DFT results

compound, space group, case, theory, remark, E_form [eV]
In₇P₄Sb₃, P1, "neutral missing antimony atom (v(Sb)) (site 1 of 3), 28-atom supercell, elemental reference states", N12, doubtful: it includes the strain energy of another functional's geometry, 2.09
TaNb₂Mo₃, Pmma, "neutral niobium-on-tantalum antisite defect (Nb(Ta)), 24-atom supercell, elemental reference states", r2SCAN meta-GGA, -, 0.04
In2Ga5Sb7, P1, "neutral Ga vacancy (site 5 of 5), 28-atom cell, from the pure elements", WC, doubtful: it includes the strain energy of another functional's geometry, 1.93
Al₂Si₂O₇, P2₁/c, "neutral silicon-on-aluminum antisite defect (Si(Al)), 44-atom supercell, elemental reference states", r2SCAN+D4, doubtful: it includes the strain energy of another functional's geometry, 4.69
Zr₂Ti₂VC₅, R3̄m, "neutral missing vanadium atom (Va(V)), 40-atom supercell, elemental reference states", LAK, doubtful: it includes the strain energy of another functional's geometry, 6.84
VMoMn₄, F4̄3m, "neutral missing vanadium atom (Va(V)), 24-atom supercell, elemental reference states", DFT-LDA, doubtful: it includes the strain energy of another functional's geometry, 3.74
CaGaAlS₄, Cmcm, "neutral missing sulfur atom (v(S)) (4-fold site), 56-atom supercell, elemental reference states", r2SCAN meta-GGA, -, 3.63
In₄Al₃P₆As, P1, "neutral arsenic-on-phosphorus antisite defect (As(P)) (site 3 of 6), 28-atom supercell, elemental reference states", TM, doubtful: it includes the strain energy of another functional's geometry, 0.13
Ti₄Co₃, R3̄, "neutral missing titanium atom (v(Ti)) (next to 7 Co and 7 Ti), 28-atom supercell, Ti-rich conditions", PET-OMat-S (machine-learned potential), -, 0.20
Zr₄C₃P, P6₃/mmc, "neutral hydrogen at an interstitial site (Hᵢ), 48-atom supercell, elemental reference states", DFT (PBEsol), -, 0.51
HfZrSSe₃, P3m1, "neutral oxygen at an interstitial site (Oᵢ), 48-atom supercell, elemental reference states", HSE06+D3(BJ), doubtful: it includes the strain energy of another functional's geometry, -1.38
CoNiCuSi, F4̄3m, "neutral nickel-on-cobalt antisite defect (Ni(Co)), 32-atom supercell, elemental reference states", PET-OMat-S (machine-learned potential), -, -0.19
Sn4Si4C5Ge3, P1, "neutral Si-on-C antisite (site 3 of 5), 32-atom cell, from the pure elements", r2SCAN meta-GGA, doubtful: it includes the strain energy of another functional's geometry, -0.47
Ba₂GaSi₃, Fmmm, "neutral gallium self-interstitial (Gaᵢ), 24-atom supercell, elemental reference states", r2SCAN meta-GGA, -, 3.71
ScPbIO6, P312, "neutral Cu interstitial, 27-atom cell, from the pure elements", DFT (PBEsol), doubtful: two programs disagree under PBEsol, 0.96
Sn₂Ge₂STe₃, R3m, "neutral missing germanium atom (v(Ge)) (next to 3 S and 3 Te), 32-atom supercell, elemental reference states", SevenNet-l3i5 (machine-learned potential), -, 0.36
Sr2PtZn3Ga4, P-4m2, "neutral Ga vacancy (site 1 of 3), 30-atom cell, from the pure elements", r2SCAN+SOC, doubtful: it includes the strain energy of another functional's geometry, 0.99
Ir6InAl, P4/mmm, "neutral In vacancy, 32-atom cell, from the pure elements", HSE06 hybrid DFT, doubtful: it includes the strain energy of another functional's geometry, 2.93
BaAu₃Si, I4mm, "neutral missing gold atom (v(Au)) (9-fold site), 25-atom supercell, elemental reference states", r2SCAN+SOC, doubtful: it includes the strain energy of another functional's geometry, 0.67
TaMo₃Ge₄Si₄, Pm, "neutral carbon at an interstitial site (Cᵢ), 24-atom supercell, elemental reference states", DFT-LDA, doubtful: it includes the strain energy of another functional's geometry, 2.46
CaTaNO₂, I4/mcm, "neutral calcium-on-tantalum antisite defect (Ca(Ta)), 40-atom supercell, elemental reference states", rVV10, doubtful: it includes the strain energy of another functional's geometry, 6.24
Cd₄Zn₄S₇Te, Pm, "neutral tellurium-on-cadmium antisite defect (Te(Cd)) (site 4 of 4), 32-atom supercell, elemental reference states", BEEF-vdW, doubtful: it includes the strain energy of another functional's geometry, 3.11
Ni₃Se₄O₁₀Cl₂, C2/m, "neutral missing oxygen atom (v(O)) (site 1 of 3), 38-atom supercell, elemental reference states", DFT (PBEsol), not the ground state, 1.49
MgLa2Zn3In4, P-4m2, "neutral Zn-on-In antisite (site 1 of 3), 30-atom cell, from the pure elements", DFT (PBEsol), -, 0.24